tetragonal Hf5CdSi4 (P4/m), middle dopant pair | HSE (remark: doubtful: it includes the strain energy of another functional's geometry) | interaction energy of the pair (negative for attraction): -0.223 eV
Cs3RbHg2Sn2 (Pm), Sr substituting for Rb, 1 in 4 | r²SCAN | substitution energy: 0.12 eV
hexagonal CoCuSn2 (P-6m2), (11-20)-oriented surface, 8.0 Å thick film | HSE (remark: doubtful: it includes the strain energy of another functional's geometry) | surface energy: 0.52 J/m²
orthorhombic BaPdTe (Fdd2) | PBE0 | theoretical band gap: 1.70 eV
orthorhombic Ba2Co3O5 (Immm) | OFR2 | density of states within about 0.4 eV of the Fermi level: 0.604 states/eV per atom | spin polarisation near the Fermi level: -51.66 % | largest spin moment on one atom: 2.155 μB
orthorhombic Pb5Sn3S8 (Pmm2), neutral point defect V_S (site 2 of 6), pure-element reservoirs, 32-atom supercell | GGA-PBEsol | formation energy: 2.05 eV
Pt2Co2SiGe (P4mm), Ni substituting for Co, 12.5% Ni | PBEsol+DMFT | largest lasting moment of a d shell in the paramagnet: 0.493 μB | largest instantaneous moment of a d shell: 1.436 μB
IrNiCu2Al4 (Cmm2) | rMS-RPBEl | density of states within about 0.4 eV of the Fermi level: 0.280 states/eV per atom
tetragonal Fe8Co (I4/mmm) | SevenNet-0 (machine-learned potential) | lowest optical phonon at the zone centre (negative if imaginary): 29.62 cm⁻¹
Pb6Sn4S6Te3Se (Cm) | PET-MAD-S 1.6 (machine-learned potential) | highest zone-centre vibration of the computed cell: 234.7 cm⁻¹ | energy of mixing from Pb3Sn2S3Se2 and Pb3Sn2S3Te2 in the R3m structure: 2.190 meV/atom
Sc2Zr2N3, film, in (001) orientation,, around 11 Å in thickness, indices relative to the ordered structure's axes, outermost Zr exchanged for Sn | r²SCAN | density of states within about 0.2 eV of the Fermi level: 0.355 states/eV per atom
PbSn2Te3 (Immm) | PET-MAD-S 1.6 (machine-learned potential) | formation energy: -0.36 eV per atom